Simulation summary

When orthorhombic SnZn2Zr2 (Cmmm, No. 65) is calculated with DFT (r2SCAN), the E_form is -0.43 eV atom⁻¹. When cubic LiCl (lithium chloride) (I-43d, No. 220) is calculated with r2SCAN+rVV10, the modulus of rigidity is 11 GPa and the Young modulus is 30 GPa. Measurements on LiCl (NaCl structure, Fm-3m) find a Young's modulus of 47.97 GPa (polycrystal, 298 K, Voigt-Reuss-Hill average of single-crystal constants, from single-crystal elastic constants). Measurements on LiCl (rock salt, Fm-3m) find a shear modulus of 19.23 GPa (295 K, Hill average of single-crystal constants, ultrasonic pulse). We ran DFT (r2SCAN) on tetragonal Ni4Pd5 (I4/mmm, No. 139) and found that its magnetization M is 0.56 Bohr magnetons per atom. We ran diffusion Monte Carlo on cohesion (with LDA's fixed nodes, against r2SCAN) on cubic SrO (strontium monoxide) (Pm-3m, No. 221) and found that its DMC correction to the cohesive energy is -0.12 eV atom⁻¹. We ran DFT (r2SCAN) on the (111) face of tetragonal Fe5GdTi4 (P4/m, No. 83) and found that its work function is 3.43 eV. We ran DFT (r2SCAN) on cubic AlCo4Mn3 (Im-3m, No. 229) and found that its spin-spiral stabilization energy relative to the most stable collinear configuration is 0.0 meV per magnetic atom, its spin-spiral twist rate q is 0 ° per nm, its angular deviation δθ from collinearity for the nearest twisted spin pair in the magnetic spiral is 0.00 degrees and its portion of the energy cost of twisting the magnetic order offset by frustrated couplings is 0.00 %. We ran AFQMC on the volume (with the RPA's size correction) on monoclinic Ba4C3Sn (C2/m, No. 12) and found that its V_AFQMC is 31.83 Å^3/atom, its volume correction ΔV/V from AFQMC is -2.0 % and its B_AFQMC is 35 GPa. When monoclinic NNiTi5 (P21/m, No. 11) is calculated with DFT (r2SCAN), the cell volume per atom is 14.1 Å^3/atom. We ran DFT (r2SCAN) on gamma-trisilicon tetranitride and found that its ρ_calc is 4.03 g/cm^3, its formation energy with respect to competing phases is 161 meV per atom and its E_coh per atom is 5.86 eV atom⁻¹. When it is measured, the density is 4 g/cm³ (cubic spinel, X-ray density, X-ray diffraction). When Si3N4 (α, P31c) is measured, the cohesive energy is 3993.2 kJ/mol. We ran DFT (r2SCAN) on the (111) face of cubic AgCl6Cs2Rh (Fm-3m, No. 225) and found that its ionization energy is 5.66 eV. We ran DFT (r2SCAN) on monoclinic NbO4Os (P21/c, No. 14) and found that its ρ_calc is 8.62 g/cm^3, its formation energy with respect to competing phases is 53 meV per atom, its E_coh per atom is 6.34 eV atom⁻¹ and its DOS(E_F) is 0.22 per eV per atom. We ran DFT (r2SCAN) on rhombohedral Ge6Ni (R-3m, No. 166) and found that its ρ_calc is 5.82 g/cm^3, its formation energy with respect to competing phases is 69 meV per atom, its E_coh per atom is 4.00 eV atom⁻¹ and its DOS(E_F) is 0.20 per eV per atom.